Calculated properties

With r²SCAN+rVV10, we obtain for orthorhombic ZnAu₅Pd₂ [Pbam] a N(E) within ~0.4 eV of E_F of 0.261 states/eV per atom.
Calculations on a Zn_{Pt} center in cubic PtMoHf₂ [Fm3̄m] (site fraction 1/8) with DFT (PBEsol) yield a N(E) within ~0.4 eV of E_F of 0.443 states/eV per atom.
Calculations on trigonal VNb₂Ta₃C₆ [P3m1] with HSE06 hybrid DFT yield a N(E) within ~0.4 eV of E_F of 0.279 states/eV per atom.
With HSE06 hybrid DFT, we obtain for a neutral Ca vacancy in Ca3Pd4Al4 [I-42m] (33-atom cell) a N(E) within ~0.4 eV of E_F of 0.411 states/eV per atom.